According to HSE06 hybrid DFT, the (110) face of rock salt BaPo (12.5 Å thick) has an average nearest-neighbor distance of 3.512 Å, an extent of the slab's atomic coordinates along the surface normal of 10.18 Å and a smallest interatomic separation of 3.450 Å.
At the GGA-PBEsol level, monoclinic Pt₃Ge₂Si₂ (space group C2/m) shows an E_f of -0.51 eV per atom.
According to PET-OMAD-S (machine-learned potential), monoclinic ordered In₀.₅Ga₀.₅S (space group C2/c) has a bulk modulus B of 23 GPa.
According to TASK, monoclinic GaIn₂TeSe₂ (space group Cm) has a calculated band gap Eg of 1.60 eV.
According to GGA-PBEsol, Na_{Pb} (site 1 of 3) in rhombohedral ordered PbS₀.₄Te₀.₆ (space group R3̄m) (sublattice concentration 1/20) has a calculated largest energy gap near the Fermi level of 0.392 eV and a calculated gap between the highest occupied and lowest unoccupied levels of 0.000 eV.
At the r²SCAN+SOC level, Nb_{W} in rhombohedral ordered ZrW₀.₅Mo₁.₅ (space group R3̄m) (sublattice concentration 1/4) shows a substitution energy E_sub of 0.08 eV.
According to MVS, the (100) face of orthorhombic BiIrS (space group Pca2₁) (9.2 Å thick) has an EA of 4.42 eV.
According to HSE06 hybrid DFT, Sr substituting for Y (site 1 of 2) in Y6PAs5 (space group C2/m) (1 in 18) has a substitution energy E_sub of 1.97 eV.
At the r2SCAN meta-GGA level, the (001) face of tetragonal CsO₄Br (space group I4₁/amd) (7.4 Å thick) shows an EA of 3.12 eV.
At the r2SCAN meta-GGA level, a neutral Ti vacancy (11-fold site) in Ti6CoS2 (space group P31m) (27-atom cell, from the pure elements) shows a formation energy of 1.92 eV.
According to r2SCAN meta-GGA, triclinic ordered Ru₂Si₀.₇₅Ge₂.₂₅ (space group P1) (remark: doubtful: the cells may differ in a second way, such as a distortion that only some of them made, so their differences needn't come from the stated change) has an average electron effective mass of 1.65 m_0.
According to MACE-MPA-0 (machine-learned potential), Zn_{Ni} in hexagonal NiY₂Ge₃ (space group P6/mmm) (sublattice concentration 1/4) has a substitution energy E_sub of 1.01 eV.